First-principles data

NH2 adsorbed on the bare (111) facet of Ag (molecular adsorption, coverage 0.87 nm⁻²) was studied in vdW-DF2, where its shortest bond from adsorbate N to surface Ag equals 2.28 angstrom.